DFT results

Compound & System & Theory & Remark & Result \\
\hline
monoclinic hafnium dioxide & (Sc$_\text{Hf}$ + Ti$_\text{Hf}$) complex, charge 0, spin 1/2, about C1 symmetry, nucleus: O with 3 Hf at 2.03 to 2.16 Å, 2.85 Å from the atom with the most spin & hybrid DFT (HSE06) & a lower, rearranged state exists & isotropic hyperfine parameter a for ¹⁷O -5.57 MHz; axial component of the ¹⁷O hyperfine tensor, (A∥ − A$_{iso}$)/2 -6.37 MHz; quadrupolar coupling constant χ of oxygen-17 -1.06 MHz; quadrupolar asymmetry parameter η$_{Q}$ 0.57; local spin population from Voronoi analysis 0.035 electrons; integrated s spin density inside the atomic PAW sphere 0.001 electrons \\
periclase (magnesia) & (F$_\text{O}$ + V$_\text{Mg}$) complex, charge +1, spin 1, about Cs symmetry, nucleus: O with 5 Mg at 2.04 to 2.08 Å, 3.04 Å from the atom with the most spin, mean of 2 alike & DD-PBE0 on HSE06 geometries & HSE06, which gave the structure, may spread the hole too far & isotropic hyperfine parameter a for ¹⁷O -5.99 MHz; axial component of the ¹⁷O hyperfine tensor, (A∥ − A$_{iso}$)/2 -5.95 MHz; quadrupolar coupling constant χ of oxygen-17 -0.86 MHz; local spin population from Voronoi analysis 0.076 electrons \\